Computed values

CaReF6 (space group No. 148), uniaxial [0001] strain of -2.4%, laterally clamped by SevenNet-0 (machine-learned potential) (remark: doubtful) => energy relative to the unstrained cell 1.028 meV/atom, uniaxial stress, positive in tension -0.459 GPa
kesterite Ag2ZnSiS4, -4.5% (001) biaxial strain, out-of-plane dimension fixed by GGA-PBEsol => energy relative to the unstrained cell 47.86 meV/atom, mean in-plane stress, positive in tension -9.262 GPa
Sc2InGaO6 (space group R3), +0.75% uniaxial strain along [11-20] by MACE-MPA-0 (machine-learned potential) => energy relative to the unstrained cell 0.412 meV/atom, uniaxial stress, positive in tension 1.490 GPa
alpha-trilithium nitride, (0001)-plane biaxial strain: -1% by AM05 => energy relative to the unstrained cell 1.195 meV/atom, mean in-plane stress, positive in tension -1.618 GPa
Ba2Ir3O8 (space group No. 12), (001)-plane biaxial strain: +1.2% by MACE-MPA-0 (machine-learned potential) => energy relative to the unstrained cell 1.183 meV/atom, mean in-plane stress, positive in tension 0.997 GPa
BaSnZrTiO6 (space group No. 99), (001)-plane biaxial strain: -0.75% by GGA-PBEsol => energy relative to the unstrained cell 0.689 meV/atom, mean in-plane stress, positive in tension -1.031 GPa
CoPt7 (space group No. 225), (001)-plane biaxial strain: +2% by SevenNet-0 (machine-learned potential) => energy relative to the unstrained cell 4.450 meV/atom, mean in-plane stress, positive in tension 2.173 GPa
LaY2O4 (space group No. 63), (001)-plane biaxial strain: +0.75% by HISS => energy relative to the unstrained cell 1.430 meV/atom, mean in-plane stress, positive in tension 2.160 GPa